DFT results

| Compound | Symmetry | measured | Functional | Result |
|---|---|---|---|---|
| TiCoLi₄O₆ | P2/m, monoclinic | - | r2SCAN+U | density ρ 3.80 g cm⁻³; formation energy with respect to competing phases 12 meV atom⁻¹ |
| Cu3O4 | Pm-3n | - | PBE | density ρ 5.61 g cm⁻³; formation energy with respect to competing phases 143 meV atom⁻¹; cohesive energy 3.66 eV per atom; total density of states (TDOS) at E_F 0.63 per eV per atom |
| Be₂Co₂Zr | C2/m, monoclinic | - | r2SCAN | density ρ 6.31 g cm⁻³; cohesive energy 4.71 eV per atom; total density of states (TDOS) at E_F 0.384 per eV per atom |
| CsICl4 | I4/mcm | CsICl4 (phase not stated): density 3.374 g/cm³ (263 K) | r2SCAN+rVV10 | density ρ 3.02 g cm⁻³; formation energy with respect to competing phases 35 meV atom⁻¹; cohesive energy 2.31 eV per atom |
| LaLu2O4Cl | Cmcm | - | PBE | density ρ 7.52 g cm⁻³; cohesive energy 6.66 eV per atom |
| CoFeF6 | C2/m | - | r2SCAN+U | density ρ 3.65 g cm⁻³; formation energy with respect to competing phases 8 meV atom⁻¹ |
| Ga₂Zn₁₁Fe | C2/m, monoclinic | - | PBE | density ρ 7.20 g cm⁻³; formation energy with respect to competing phases 54 meV atom⁻¹; cohesive energy 1.60 eV per atom; total density of states (TDOS) at E_F 0.27 per eV per atom |
| Hf3Ta2Ir3 | P4mm | - | r2SCAN | density ρ 17.43 g cm⁻³; formation energy with respect to competing phases 133 meV atom⁻¹; cohesive energy 7.74 eV per atom; total density of states (TDOS) at E_F 0.61 per eV per atom |
| FeNiLiCl₆ | Pnn2, orthorhombic | - | r2SCAN+U | density ρ 3.08 g cm⁻³; formation energy with respect to competing phases 49 meV atom⁻¹ |
| YPS | P2₁/m, monoclinic | - | r2SCAN | density ρ 4.20 g cm⁻³; formation energy with respect to competing phases -39 meV atom⁻¹; cohesive energy 5.29 eV per atom |
| Eu2MgZn | Fm-3m | - | PBE | density ρ 5.65 g cm⁻³; formation energy with respect to competing phases 36 meV atom⁻¹; cohesive energy 1.79 eV per atom; total density of states (TDOS) at E_F 0.85 per eV per atom |
| CaCs₂Si₄ | Cmcm, orthorhombic | - | r2SCAN | density ρ 2.61 g cm⁻³; formation energy with respect to competing phases 140 meV atom⁻¹; cohesive energy 3.30 eV per atom |
| PbBaAg₂Se₄ | I222, orthorhombic | - | r2SCAN | density ρ 6.23 g cm⁻³; formation energy with respect to competing phases 63 meV atom⁻¹; cohesive energy 3.36 eV per atom |
| Pd₂Ti | Immm, orthorhombic | - | r2SCAN | density ρ 9.51 g cm⁻³; formation energy with respect to competing phases -11 meV atom⁻¹; cohesive energy 4.94 eV per atom; total density of states (TDOS) at E_F 0.46 per eV per atom |
| CuSi₂BN₄ | I4̄2m, tetragonal | - | r2SCAN | density ρ 4.57 g cm⁻³; formation energy with respect to competing phases 230 meV atom⁻¹; cohesive energy 5.69 eV per atom |
| Ac₂CrYO₆ | P2₁/c, monoclinic | - | r2SCAN+U | density ρ 8.13 g cm⁻³; formation energy with respect to competing phases 40 meV atom⁻¹ |
| CoPO₄ (cobalt(III) phosphate) | C222₁, orthorhombic | - | r2SCAN+U | density ρ 2.96 g cm⁻³; formation energy with respect to competing phases 67 meV atom⁻¹ |
| V₂CrNaO₆ | C2/c, monoclinic | - | PBE | density ρ 3.79 g cm⁻³; formation energy with respect to competing phases 33 meV atom⁻¹; cohesive energy 5.67 eV per atom; total density of states (TDOS) at E_F 0.21 per eV per atom |
| Mo₂Ca₂SrBa₃O₁₂ | P4̄m2, tetragonal | - | r2SCAN | density ρ 5.49 g cm⁻³; formation energy with respect to competing phases 18 meV atom⁻¹; cohesive energy 5.80 eV per atom |
| PON | I212121 | - | optB86b-vdW | density ρ 2.75 g cm⁻³; formation energy with respect to competing phases -54 meV atom⁻¹ |
| NiMnThSi₂ | P4₂/mmc, tetragonal | - | r2SCAN | density ρ 8.02 g cm⁻³; formation energy with respect to competing phases 40 meV atom⁻¹; cohesive energy 5.34 eV per atom; total density of states (TDOS) at E_F 0.52 per eV per atom |
| Cr₅CsTe₂Se₆ | C2/m, monoclinic | - | PBE | density ρ 5.57 g cm⁻³; formation energy with respect to competing phases 31 meV atom⁻¹; cohesive energy 3.53 eV per atom |
| V₄MnO₅ | P2₁/m, monoclinic | - | r2SCAN+U | density ρ 5.50 g cm⁻³; formation energy with respect to competing phases 34 meV atom⁻¹ |
| IrLuSi | Pnma, orthorhombic | - | PBE | density ρ 12.67 g cm⁻³; formation energy with respect to competing phases -78 meV atom⁻¹; cohesive energy 6.43 eV per atom; total density of states (TDOS) at E_F 0.32 per eV per atom |